Task: estimate the rev-vdW-DF2 result for a two-dimensional crystal of orthorhombic GeS (space group No. 62) (number of layers: 3).
Answer: mean distance to the nearest neighbour 2.446 Å, height between the outermost atoms 13.15 Å and mean spacing of the layers 5.266 Å

Q: What does DFT-LDA give for Ta2TiHfO8 (space group No. 139) (remark: doubtful)?
A: The density of states within about 0.4 eV of the Fermi level is 0.566 states/eV per atom and the spin polarisation near the Fermi level is 53.53 %.